Simulation summary

Y$_{3}$La$_{2}$Ge$_{3}$ in P6$_{3}$/mcm, hexagonal | r2SCAN | atomic volume: 27.6 Å3/atom
PrHSe in P6$_{3}$/mmc, hexagonal | r2SCAN (remark: 4f moments left out) | magnetic moment per atom: 0.00 μB/atom
Zr16Cd5Ga5N8 in R3m | r2SCAN | atomic volume: 16.9 Å3/atom
La3Zn3SbAs2O3 in C2/m | HSE06 | formation enthalpy: -1.92 eV/atom
Ga$_{2}$Ti$_{2}$O in R$\bar{3}$m, rhombohedral | r2SCAN | atomic volume: 13.7 Å3/atom
Mg3ZrS4 in P63/mmc | r2SCAN | density: 3.44 g/cm^3 | decomposition energy (negative if stable): 42 meV atom⁻¹ | cohesive energy of the solid: 4.51 eV/atom
Bi23MoSbAs7Se24 in Cm | r2SCAN+rVV10 | density: 7.43 g/cm^3 | decomposition energy (negative if stable): 88 meV atom⁻¹ | cohesive energy of the solid: 2.99 eV/atom
FeMnCo$_{2}$S$_{4}$ in I$\bar{4}$, tetragonal | r2SCAN | atomic volume: 18.9 Å3/atom
Ca$_{7}$Ag$_{24}$LiF$_{48}$ in Cm, monoclinic | HSE06 (remark: the magnetic order is undecided) | magnetic moment per atom: 0.06 μB/atom
PdSe$_{2}$O$_{6}$ in P2$_{1}$/c, monoclinic | r2SCAN+rVV10 | G-modulus: 25 GPa | E-modulus: 62 GPa
CsCl-type cobalt monosilicide in Pm$\bar{3}$m, cubic, (110) face | r2SCAN | workfunction: 4.86 eV [measured: CoSi (P213): work function 4.87 eV (polycrystal)]
Ga$_{11}$CuTi$_{4}$ in I4/mmm, tetragonal, (111) face | RPBE | RPBE ΔE$_{ads}$(*H): -0.10 eV